Simulation summary

* ZnInAsSe (R3m, #160): HSE06 hybrid DFT (remark: without LO-TO splitting) highest phonon wavenumber at q = 0 (without LO–TO splitting) 235 cm⁻¹
* In₂CF₂ (P3̄m1, #164): GGA-PBEsol formation enthalpy -0.78 eV per atom